Computed values

[r²SCAN] amorphous phase of InGaZnO4 (3 K/ps quench), O atom (bonded to 4 In; 3.57 Å from the defect) at an O vacancy holding two H (charge 0; as two H on metals; the missing O was bonded to 2 In and 2 Zn; nearest metals In at 2.0 Å, Zn at 2.0 Å, Zn at 2.2 Å, In at 2.7 Å and Ga at 3.3 Å) (remark: such values missed their lab check; a learned potential made the glass): quadrupole coupling C_Q of ¹⁷O = 1.19 MHz, field-gradient asymmetry η = 0.50
[r²SCAN] non-crystalline In–Ga–Zn oxide with [In]:[Ga]:[Zn] = 1:3:2, O atom (bonded to 2 Ga and 2 Zn; 2.53 Å from the defect) at an O vacancy with one H 2.6 Å away (charge -1; as H on metal; the missing O was bonded to 1 Ga and 3 Zn; the metals nearest to the vacant site are Ga at 1.5 Å, Zn at 1.7 Å, Zn at 1.8 Å, Zn at 3.0 Å and Ga at 3.3 Å) (remark: such values missed their lab check; a learned potential made the glass; metals trap two of the electrons, and in HSE06 such forms are almost never as stable as charge +1; the sign means little, as η is near 1): quadrupole coupling C_Q of ¹⁷O = 1.65 MHz, field-gradient asymmetry η = 0.91